First-principles data

SrCaTi2O6 [I4mm]
functional: MACE-MPA-0 (machine-learned potential)
volume: 12.3 Å3/atom

gold(III) selenide (Au2Se3) [Fdd2]
functional: RPBE
volume: 26.1 Å3/atom

AsIn4PSb2 [R3m], -0.5% (0001) biaxial strain
functional: PBE
volume: 31.9 Å3/atom

ordered Sc0.5Ga0.5N [R-3m]
functional: PBEsol
volume: 10.3 Å3/atom